DFT results

Within r2SCAN+rVV10, the reaction SiH2(g) + H* → SiH3* (insertion in a surface bond) at a surface Si atom on H/Si(001)-(2×1) with one subsurface C atom under the active site (periodic surface cell, 2.36 nm²) is found to have a d_Si-Si (new bond, final state) of 2.35 Å and a new Si-H bond length in the product of 1.49 Å.
Within binary-encounter-Bethe (BEB) theory on Hartree-Fock orbitals with an ωB97M-V threshold, gaseous Mo(O)Et (name: ethyloxomolybdenum) (remark: not checked against measurements; Hartree-Fock's electronic state may differ from DFT's) is found to have an electron-impact ionization rate constant (Maxwellian EEDF, T_e = 2 eV) of 5.7e-16 m³/s, an electron-impact ionization rate constant (Maxwellian EEDF, T_e = 3 eV) of 3.3e-15 m³/s, an electron-impact ionization rate constant (Maxwellian EEDF, T_e = 5 eV) of 1.8e-14 m³/s and an electron-impact ionization rate constant (Maxwellian EEDF, T_e = 10 eV) of 8.3e-14 m³/s.
Within DFT-PBEsol, interstitial N in the coincidence interface between Ta-terminated WC-type TaN(0001) and Si-terminated CoSi₂(111) (one impurity atom per 0.86 nm², near-coincidence match of 7:12 surface cells, in-plane rotation 10.9°, misfit accommodated by straining TaN -2.2% and -2.2%) (remark: not checked against measurements; an idealized interface, with no sites tried inside the TaN) is found to have an E_seg at the most stable site, relative to a bulk CoSi₂ interstitial site (negative = bound) of -2.54 eV.
An O atom (bonded to 3 Ga; 3.87 Å from the defect) at interstitial H (charge +1; as a hydroxyl; nearest metals Ga at 2.4 Å, Zn at 2.5 Å, Zn at 2.5 Å, Ga at 2.7 Å and Ga at 2.8 Å) in amorphous Ga-Zn-O with Ga:Zn = 2:1 was studied in DFT-r2SCAN (remark: such values missed their lab check; a learned potential made the glass), where its ¹⁷O NMR quadrupolar coupling parameter C_Q equals 4.28 MHz and its η_Q equals 0.56.
the gas-phase dissociation TiCl3(NCO) → TiCl3 + NCO was studied in B2GP-PLYP-D3(BJ)//ωB97X-D3(BJ) (remark: not checked against measurements), where its bond dissociation energy D_0 equals 4.31 eV.
Within ωB97X-D3(BJ), the gas-phase insertion Pt(CH3)3Cp + SiH2 → Pt(SiH2CH3)(CH3)2Cp is found to have a separation in the product of the platinum and carbon atoms whose bond was cleaved of 3.43 Å, a product Mayer bond order for the broken platinum–carbon bond of 0.00, a distance between the newly bonded Pt and Si atoms in the product of 2.29 Å, a Pt-Si Mayer BO (bond formed, product) of 0.94, a distance between the newly bonded Si and C atoms in the product of 1.88 Å and a Si-C Mayer BO (bond formed, product) of 1.10.
gaseous Ni(C2Me2)(CO)3⁻ (doublet, in loosely held pieces, anion of: (2-butyne)tricarbonylnickel) was studied in ωB97X-D3(BJ), where its stockholder (Hirshfeld) charge on Ni equals -0.19 e and its unpaired spin population on nickel from Hirshfeld analysis equals 0.09.
Within transition-state theory on HSE06-D3(BJ)//r2SCAN+rVV10, the reaction [CHO2]* + MoCl5 → Cl* + [CHO2]MoCl4* at a full inhibitor layer of HCOOH (bound by HCOOH + OH* → CHO2* + H2O; 4.5 per nm²), less one molecule per cell, on a-Al₂O₃ slab with 7.2 surface OH per nm² (in-plane cell area 1.11 nm², pressure of the gas 10 Pa) (remark: not checked against measurements; one patch of a glass that a learned potential made; the slab has a lower form; with estimated vibrations) is found to have a log10(k/s⁻¹) from the adsorbed state at 400 °C of 1.1.
Within r2SCAN on r2SCAN+rVV10 geometries, a C atom (bonded to H and 2 C; one of 3 alike) of gaseous tris(acetylacetonato)indium (In(acac)3) (single molecule in vacuum) is found to have a ground-state q_Bader(C) of 0.00 e and a Bader charge on C in the core-hole state, including the charge of the hole of -1.26 e.
a stack of SiO2 on 3C-SiC(001) (interface 1) was studied in TASK (remark: one small model of the interface; the same calculation in HSE06 missed its lab check), where its valence band offset (VBM of 3C-SiC less that of amorphous SiO2) equals 1.98 eV and its conduction band offset (CBM of amorphous SiO2 less that of 3C-SiC) equals 4.53 eV.
Within LAK + Boltzmann transport with a constant relaxation time, pyrite-type SiP₂ (Pa3̄) (crystal structure from r2SCAN) (remark: the same calculation in r2SCAN missed its lab check on Hall coefficients for a constant mean free path; the mean Hall coefficient's sign depends on the scattering that is assumed) is found to have a weak-field ordinary Hall coefficient at 295 K of -11.8 ×10⁻¹⁰ m³/C.
Oᵢ–Al_Si in beta-Si₃N₄ (P6₃/m) (charge -1, atom: Al with 4 N at 1.84 to 1.95 Å and 1 O at 1.88 Å, part of the defect) was studied in PBEsol ΔSCF on r2SCAN geometries (remark: such values missed their lab check, which had only other elements), where its ΔE_B(Al 2p) relative to Al_Si (q = -1) equals 0.23 eV.
the aqueous conversion of [Co(C2H3O2)2(H2O)4] (octahedral, quartet, ligand bound by 2 carboxyl O) to [Co(C2H3O2)2(H2O)3] (octahedral, quartet, ligand bound by 3 carboxyl O) (balanced by liquid water; ligand, in any protonation state: acetate) was studied in r2SCAN-D4/SMD//B3LYP-D4 with no outer waters (remark: not checked against measurements), where its change in standard Gibbs free energy at 25 °C equals -3.7 kJ/mol.
gaseous ZnCl2(NCMe) (NCMe: acetonitrile) was studied in PBE0-D3(BJ), where its Zn-Cl bond length (central atom to ligand) equals 2.120 Å, its Zn-N bond length (central atom to ligand) equals 2.105 Å, its intrinsic atomic orbital (IAO) charge of the central Zn atom equals 1.39 e and its Bader charge of the central Zn atom equals 1.17 e.
Within ωB97M-V//ωB97X-D3(BJ), gaseous CCl3Br (name: bromotrichloromethane) is found to have an energy change on geometry relaxation after vertical ionization of the neutral (cation breaks into loosely associated fragments) of -0.80 eV.
the gas-phase reaction Mo(iPrCp)2H2 → Mo(iPrCp)H2 + iPrCp was studied in a collision-limit estimate on CCSD(T)//PBE0-D3(BJ) (remark: not checked against measurements; a ground state's spin is unsure), where its log10 k_∞ (s⁻¹), upper bound, 200 °C equals -34.2, its log10 k_∞ (s⁻¹), upper bound, 300 °C equals -24.0 and its log10 k_∞ (s⁻¹), upper bound, 400 °C equals -16.9.
Within DD-PBE0, O_i defect in amorphous In-Ga-Zn oxide, cation ratio In:Ga:Zn = 2:1:1 (peroxide configuration when the defect charge is 0, one O coordinated by Ga (2.01 Å) and In (2.18 Å), the other by three In (2.20, 2.21, 2.60 Å)) (remark: a learned potential made the glass; not checked against measurements, and a related check on crystals missed; a single hole may be bound too weakly; one site in one model) is found to have an effective correlation energy U of -0.47 eV.
The reaction PhSH → SPh* + H* (by S-H scission; PhSH = benzenethiol) on bare Cu(111) surface (simulation cell cross-section 0.88 nm²) was studied in optB88-vdW//r2SCAN+rVV10 (remark: not checked against measurements), where its reaction energy before product desorption, relative to the separated reactants equals -1.49 eV.
adsorbed SO₂ on hydroxylated anatase-TiO₂(001), 4.7 terminal OH/nm² (undissociated, 0.78 molecules/nm²) was studied in ωB97M-V//r2SCAN+rVV10 (remark: not checked against measurements; the real surface's reconstruction is left out), where its adsorption energy E_ads (negative = exothermic) equals -0.51 eV.
the magnesium–iodine neutral-atom pair in isolation (lowest state found, φ defined by V(r) = (Z_1Z_2e²/4πε_0r)φ(r)) was studied in scalar-relativistic r2SCAN (remark: not checked against measurements), where its V(r)/[Z₁Z₂e²/(4πε₀r)] at a separation of 0.5 Å equals 0.0663, its V(r)/[Z₁Z₂e²/(4πε₀r)] at a separation of 0.6 Å equals 0.0470, its V(r)/[Z₁Z₂e²/(4πε₀r)] at a separation of 0.7 Å equals 0.0341, its V(r)/[Z₁Z₂e²/(4πε₀r)] at a separation of 0.8 Å equals 0.0241, its V(r)/[Z₁Z₂e²/(4πε₀r)] at a separation of 0.9 Å equals 0.0170 and its V(r)/[Z₁Z₂e²/(4πε₀r)] at a separation of 1 Å equals 0.0122.
Within r2SCAN ΔSCF on r2SCAN+rVV10 geometries, an N atom (in a molecule with no bond to the surface; bonded to H and 2 Si; accepting an H bond from O) of intact adsorbed SiMe3(NHSiMe3) on α-cristobalite SiO2(101) with 4.9 single silanols per nm² (coverage 0.61 per nm²) (remark: not checked against measurements) is found to have a core-level N 1s binding-energy shift (relative to N bonded to H and 2 Si in gaseous SiMe3(NHSiMe3)) of 0.47 eV, an initial-state part of the N 1s shift (relative to N bonded to H and 2 Si in gaseous SiMe3(NHSiMe3)) of 1.12 eV and a final-state (screening) part of the N 1s shift (relative to N bonded to H and 2 Si in gaseous SiMe3(NHSiMe3)) of -0.65 eV.
Within transition-state theory on r2SCAN+rVV10, the reaction Ge2H6(g) → GeH3* + GeH3* (dissociative adsorption) at the two atoms of one dimer (bare Si and bare Si) on otherwise H-covered Si(001)-2×1, with one Ga atom just under the site (2.36 nm² cell) (remark: this method missed its lab check on barriers) is found to have a log10 k (s⁻¹) for barrier crossing from the adsorbed state, 800 °C of 10.5 and a log10 k (s⁻¹) for barrier crossing from the adsorbed state, 1000 °C of 10.9.
Within r2SCAN+rVV10, the reaction AlCl3 → AlCl2* + Cl* (dissociative adsorption) on bare Rh(111) surface (periodic surface cell, 0.99 nm²) (remark: r2SCAN+rVV10's magnetism here may be an artefact) is found to have a ZPE correction to the activation barrier, relative to the adsorbed state of -0.01 eV, a ZPE correction to the transition state energy, referenced to the separated reactants of 0.00 eV, a zero-point correction to E_ads before reaction of 0.01 eV and a zero-point energy correction to the reaction energy from the separated reactants to the product of 0.01 eV.
MoF₆ adsorbed at the bare (010) face of α-MoO₃ (undissociated, 0.77 molecules/nm²) was studied in r2SCAN+rVV10, where its surface deformation energy equals 0.01 eV, its energy cost of distorting the adsorbate from its free geometry to its adsorbed geometry equals 0.01 eV, its ΔE_int of the deformed adsorbate and slab equals -0.42 eV and its nonlocal correlation contribution to the adsorption energy (dispersion) equals -0.27 eV.